DFT results

Within r2SCAN, Mg2Hg2S3Se in P3m1, trigonal is found to have a lowest zone-center optical phonon frequency (negative if imaginary) of 21.66 cm-1. Within vdW-DF2, BeGaB in F-43m, cubic is found to have a DOS within ~0.2 eV of EF of 0.064 states/eV per atom, a G_Hill of 60.96 GPa, an isotropic Young's modulus in the Voigt–Reuss–Hill (VRH) scheme of 156.8 GPa, a second-order elastic constant C11 of 267.7 GPa, a second-order elastic constant C12 of 49.30 GPa and a second-order elastic constant C44 of 40.40 GPa.